DFT results

Formula & Symmetry & Case & Theory & Theoretical E$_{g}$ [eV] & observed \\
\hline
ScIn4N5 & I-4m2 & - & revPBE0 & 1.8 & - \\
monoclinic ordered CuInS$_{0.5}$Te$_{0.5}$Se & C2, #5 & - & HISS+SOC & 1.4 & - \\
Hg$_{2}$Cd$_{2}$Se$_{3}$Te & #115 & - & B1WC & 0.4 & - \\
ZrMoS$_{4}$ & #59 & +3.6% axial strain in the [100] direction & optB88-vdW & 0.0 & - \\
inverse Heusler Fe2CoSi & F-43m & +0.75% biaxial strain in the (001) plane & PBEsol+SOC & 0.0 & - \\
TiN & #194 & initial structure: P63/mmc & PBEsol & 0.0 & TiN (phase not stated): band gap = 0 eV (metallic, no gap) \\
AuCuAl2O4 & P-6m2 & on the lattice of AuCuGa2O4 & TASK & 1.8 & - \\
AgCuCdSiSe$_{4}$ & #82 & constrained to the AgCuCdGeSe$_{4}$ lattice & HSE06 & 1.3 & - \\
Mn6AlGa2Si3 & Immm & - & PBEsol+DMFT & 0.0 & - \\
AgCuMgSiTe4 & I-4 & - & HSEsol & 1.5 & - \\
IrCuGa4 & I422 & - & AM05 & 0.0 & - \\
HfZrMo$_{2}$ & #225 & - & MGGAC & 0.0 & - \\
Al$_{4}$GeO$_{8}$ & #12 & +1% axial strain in the [100] direction & HSE06 & 5.9 & - \\
rhombohedral LiIrSe2 & R-3m & keeping the LiIrS2 lattice & HSE06 & 1.5 & - \\
Sc$_{3}$Cu$_{2}$ & #139 & 4 GPa & HSE06 & 0.0 & - \\
C$_{2}$INO & #2 & 4 GPa & HSE06+D3 & 2.3 & - \\